Calculated properties

According to HSE06 (relaxed in HSE06), a hole-induced peroxide defect in amorphous Ga2O3 (self-trapped holes, net charge +2) (on atoms within a few Å of an O site at the top of the valence band, originally bonded to Ga at 1.80 Å, Ga at 1.87 Å, Ga at 2.13 Å) (remark: a learned potential made the glass; not checked against measurements, and a related check on crystals missed; one site in one model) has a U_eff of -0.87 eV.
At the rev-vdW-DF2//r²SCAN+rVV10 level, the reaction SiHCl3(g) → SiCl3* + H* (dissociative adsorption) at two bonded surface atoms (bare Si and bare Si) on H-terminated Si(110) except at the reaction site (1.25 nm² cell) (remark: not checked against measurements) shows an adsorption energy before reaction (negative if bound) of -0.38 eV and an energy of the product relative to the separated reactants of -2.10 eV.
According to ωB97X-D3(BJ), gaseous SeMe(SiH3)⁺ (doublet, cation of: methyl(silyl)selenium) has a Se Hirshfeld charge of 0.43 e, a q_Hirshfeld(CH₃) of 0.21 e, a q_Hirshfeld(SiH3) of 0.36 e, a Hirshfeld N_α − N_β for the Se atom of 0.86, a Hirshfeld spin population on CH₃ of 0.08 and an integrated Hirshfeld spin density on the silyl group of 0.06.
According to transition-state theory on rev-vdW-DF2//r²SCAN+rVV10, the ligand transfer F* + Sn(acac)2 → acac* + SnF(acac), which hands acac to a top Si atom (originally bonded to 3 N and 1 F) on β-Si3N4(0001) slab whose surface carries 6.0 F atoms and 6.0 NH species per nm² (1.50 nm² cell) (remark: r2SCAN+rVV10 missed its lab check on barriers; a lower path may exist) has a log10 of the kinetic constant in s⁻¹ for the adsorbed molecule passing over the barrier at 150 °C of -10.9, a log10 of the kinetic constant in s⁻¹ for the adsorbed molecule passing over the barrier at 250 °C of -6.3 and a log10 of the kinetic constant in s⁻¹ for the adsorbed molecule passing over the barrier at 350 °C of -3.2.
According to PBE0-D3(BJ), the gas-phase reaction Ru(iPr-amd)3 → Ru(iPr-amd)2 + iPr-amd (iPr-amd: N,N'-diisopropylacetamidinato) has a shortest Ru-N distance to the leaving ligand in the reactant of 2.082 Å, a maximum Ru–N bond distance to the dissociating ligand in the undissociated reactant of 2.095 Å, a sum of Wiberg-Mayer bond orders to the leaving ligand of 0.96, a Bader charge of the leaving ligand in the reactant of -0.47 e and a bond snapping energy (electronic, unrelaxed fragments) of 452 kJ mol⁻¹.
According to r²SCAN ΔSCF, an In atom (with a share of the trapped electrons; neighbours O at 2.16, 2.18, 2.35, 2.46 and 2.47 Å; nearest metal In at 2.81 Å; 4.37 Å from the defect) at interstitial H (charge -1; as a hydroxyl; nearest metals Ga at 2.3 Å, In at 2.4 Å, Zn at 2.7 Å, In at 2.7 Å and Zn at 2.8 Å) in amorphous mixed oxide of indium, gallium and zinc in the atomic proportions 2:1:2 (remark: not checked against measurements; a learned potential made the glass; it may ionize in a larger cell; metals trap two of the electrons, and in HSE06 such forms are almost never as stable as charge +1; without the cell's charged background, about 0.2 eV higher per unit of positive charge) has a core-electron binding energy shift ΔCEBE of In 3d from the In mean in the defect-free film of -0.60 eV.
According to r²SCAN+rVV10, the reaction Si-N + H2 → Si-H + H-N of one molecule with one Si-N bond in SiBCN (amorphous, 8 at% H, model formula Si28B24N54C8H10) (at one 1.9 Å bond picked for a low product, with the attacked Si bonded to 3 N and 1 C, and the leaving N to 1 B and 2 Si at angles of 103° and 154° to the bond, in the product) (remark: the glass is a bond-switching model; other bonds change too) has a QTAIM charge of the attacked Si center of 2.87 e, a net atomic charge of the leaving N from Bader analysis of -2.00 e, a net atomic charge of the molecule's attacking H from Bader analysis of -0.66 e and a QTAIM charge of the transferred H atom of 0.45 e.
At the LAK + Boltzmann transport with a constant mean free path level, Au4Ca3 (R-3, No. 148) (r2SCAN structure) (remark: the same calculation in r2SCAN missed its lab check) shows a weak-field ordinary Hall coefficient at 295 K with the magnetic field along the a axis of -2.61 ×10⁻¹⁰ m³/C, an ordinary part of the weak-field Hall coefficient at 295 K for H//c (R_H < 0 if electron-like) of -4.62 ×10⁻¹⁰ m³/C and a directionally averaged low-field Hall coefficient R_0 at T = 295 K of -3.28 ×10⁻¹⁰ m³/C.
According to ωB97M-V//PBE0-D3(BJ) in PySCF, the gas-phase reaction SnH3I → SnH3 + I has a reaction enthalpy for bond cleavage at 298 K of 257.7 kJ mol⁻¹.
At the r²SCAN+rVV10 level, NiAl(110) slab, initially bare, with O surface coverage of 1.1 atoms per square nanometre (0.92 nm² cell) (remark: from a provisional projection) shows a mean ICOHP of the intact Al–Ni back bonds before modification, for surface Al bonded to 1 O of the added atoms of -1.42 eV and an average Al-Ni back-bond ICOHP after surface modification (unbroken bonds, surface Al with 1 added O) of -1.23 eV.
According to ωB97M-V//ωB97X-D3(BJ), gaseous InCl3(CO) (name: carbonyltrichloroindium) (remark: the ion is at best metastable) has a C(2p) character of the attached electron's orbital at the anion's equilibrium geometry of 42 %, an O(2p) character of the attached electron's orbital at the anion's equilibrium geometry of 21 %, a Cl(3p) character of the attached electron's orbital at the anion's equilibrium geometry of 15 %, an In(5s) character of the attached electron's orbital at the anion's equilibrium geometry of 12 %, a weight of the relaxed anion's excess-electron orbital outside the span of the occupied free-atom shells of 6 % and an RMS radius of the excess-electron orbital in the relaxed anion of 2.0 Å.
At the ωB97M-V/SMD//B3LYP-D4 level, the first intermediate in the aqueous cleavage of the Si-N bond of Si(NH2)3-N(CH3)2 (a cluster model of SiCN) by acid hydrolysis with H3O⁺ (3 further explicit waters, etchant at 1 mol/L, associative path; at this point: adduct) shows a Wiberg bond index (WBI) for the Si-N bond to the departing group of 0.44, an IAO net charge q(Si) of the central atom of 1.70 e, a net atomic charge of the leaving N from IAO population analysis of -0.47 e and a bond order (Wiberg) of the new Si–O linkage of 0.37.
According to HSE06 on r²SCAN geometries, F-43m 3C-SiC with Al impurities filling 6.25% of the C sites (N_Al = 3.0×10²¹ cm⁻³) (periodic array of neutral dopants, at the undoped r2SCAN lattice, no spin-orbit coupling) (remark: not checked against measurements) has a change in energy on doping of the lowest minority-spin level arising from the splitting of the conduction band edge of -0.253 eV, a minority-spin spectral weight of the lowest CBM sublevel of 27 %, an energy shift on doping of the second-lowest component of the split conduction band minimum in the minority-spin channel of 0.170 eV and a spectral weight of the second-lowest minority-spin level derived from the conduction-band edge of 66 %.
At the HSE level, an O vacancy near the interface of nitrided SiO2 on the polar faces of 4H-SiC (3.0 Å into the amorphous SiO2 from interface 1, the Si face, (0001), of 4H-SiC against nitrided SiO2, at a site bonded to 2 Si) (remark: one site in one model; a metastable level; this method missed its lab check; includes rebonding) shows a ΔQ = (Σ m_i ΔR_i²)^½ between charge states +1 and 0 of 9.0 amu^½ Å.
At the B3LYP-D4/C-PCM level, the aqueous cleavage of the Si-O bond of Si(OH)3-OSn(OH)3 (a cluster model of a silicate of Sn) by HF with H3O⁺ (3 further explicit waters, etchant at 1 mol/L, its parts already together, associative path) (remark: this method missed its lab check; the metal has fewer neighbors than in many solids, so may react far more easily than its film; the metal may hold too few waters; forms with a further bridge, which can be much lower, were left out) shows an increase in Gibbs energy at 25 °C across the pair of points setting the barrier in ωB97M-V of 58.7 kJ mol⁻¹.
According to HSE06 on r²SCAN+rVV10 geometries, monoclinic (P21/c) ZrO2 with Sc on 6.25% of the cation sites and compensating vacancies on 1.56% of the O sites (clamped to the polar phase's (001) plane at -2% biaxial strain, in its own lowest orientation, one quasi-random Zr30Sc2O63 cell) (remark: not checked against measurements) has an energy difference from the polar Pca2_1 film, E − E_film(Pca2_1) of -47.4 meV per formula unit.
At the r²SCAN level, a Zn atom (bonded to 4 O; 2.29 Å from the defect) at an O vacancy holding one H (charge -1; as H on metal; the missing O was bonded to 3 In and 1 Zn; nearest metals In at 1.7 Å, In at 2.1 Å, In at 2.5 Å, In at 2.7 Å and Zn at 3.7 Å) in amorphous mixed oxide of indium, gallium and zinc in the atomic proportions 3:1:2 (remark: such values missed their lab check; a learned potential made the glass; it may ionize in a larger cell; metals trap two of the electrons, and in HSE06 such forms are almost never as stable as charge +1) shows a ⁶⁷Zn quadrupole coupling C_Q (eQV_zz/h) of -22.3 MHz and an EFG asymmetry parameter η of 0.54.
At the HSE06-D3(BJ)//r²SCAN+rVV10 level, the reaction O-[C5H13O2Si]* + HfCp(NMe2)3 → O-Hf(C5H5)(NMe2)2* + [C5H13O2Si]NMe2* (HfCp(NMe2)3 = (cyclopentadienyl)tris(dimethylamido)hafnium) at a full inhibitor layer of trimethoxy(propyl)silane (bound by Si(nPr)(OMe)3 + H* → SiC5H13O2* + CH4O; 2.5 per nm²), less one molecule per cell, on a-HfO2 with a surface OH coverage of 6.7 per nm² (1.19 nm² cell) (remark: not checked against measurements; a higher saddle may lie on the way; an unconfirmed saddle; one patch of a glass that a learned potential made) shows a transition-state energy relative to the separated reactants of 0.99 eV and a surface reaction barrier starting from the adsorbed state of 2.13 eV.
At the r²SCAN+rVV10//rev-vdW-DF2 level, SiCl4_ads on iridium (111) (remark: the same calculation in rev-vdW-DF2 missed its lab check on binding energies) shows a harmonic free energy of adsorption at 10 Pa and 200 °C of 0.52 eV, a harmonic free energy of adsorption at 10 Pa and 300 °C of 0.75 eV and a harmonic free energy of adsorption at 10 Pa and 400 °C of 0.97 eV.
According to harmonic transition-state theory on rev-vdW-DF2, cyclo[CH2CH2CH2CH2CH2CH2]* + * → cyclo[CH2CH2CH2CH2CH2CH]* + H* on TiN(100) (N/Ti-terminated) (remark: this method missed its lab check on barriers) has a log10(k_1/s⁻¹), forward step, T = 200 °C of -3.0, a log10(k_1/s⁻¹), forward step, T = 300 °C of -0.5, a log10(k_1/s⁻¹), forward step, T = 400 °C of 1.2, a log₁₀(k_−1/s⁻¹), reverse step, per site with θ = 1 for each reacting adsorbate, T = 300 °C of 8.4 and a base-10 logarithm of the reactive sticking coefficient at 300 °C of -11.9.
According to r²SCAN, an H atom (of a hydroxyl; nearest O at 0.977 and 1.91 Å; its O has Zn at 2.00 Å (which has 4 O), Zn at 2.17 Å (4 O), In at 2.33 Å (4 O)) at interstitial H (charge -1; as a hydroxyl; nearest metals Zn at 2.4 Å, Zn at 2.5 Å, Zn at 2.6 Å, Zn at 2.6 Å and Zn at 2.7 Å) in non-crystalline In-Zn oxide of metal composition In:Zn = 1:3 (remark: such values missed their lab check, which had only other elements; a learned potential made the glass; it may ionize in a larger cell; metals trap two of the electrons, and in HSE06 such forms are almost never as stable as charge +1) has an electric quadrupole coupling constant C_Q of the ²H nucleus of 0.258 MHz and an EFG asymmetry parameter η of 0.02.
At the DD-PBE0 level, the Cl-for-O substitution in amorphous In-Zn oxide with 5 In to every 1 Zn (at an O site originally bonded to Zn at 1.90 Å, In at 2.09 Å, In at 2.22 Å) (remark: a learned potential made the glass; not checked against measurements; one site in one model) shows a ΔE_rxn of O vacancy filling (½Cl2 reference, charge 0 → +1, E_F = E_C, negative when favored) of -3.48 eV and a ΔE_rxn of O vacancy filling (½Cl2 reference, charge +2 → +1, E_F = E_C, negative when favored) of -1.04 eV.
According to ωB97X-D3(BJ), gaseous TaF(OH) (name: fluoro(hydroxo)tantalum) (remark: a ground state's spin is unsure) has a r(Ta-F) of 1.901 Å, a r(Ta-O) of 1.888 Å and a ∠F–Ta–O of 179 °.
According to RPBE//rev-vdW-DF2, the (130) surface of ScSi (Cmcm) (outer planes as cut: Sc/Si/Si/Sc at depths of 0.0/0.4/1.7/2.1 Å, axes: 4.0 × 9.9 × 3.7 Å) (remark: not checked against measurements) has a work function φ of 3.08 eV.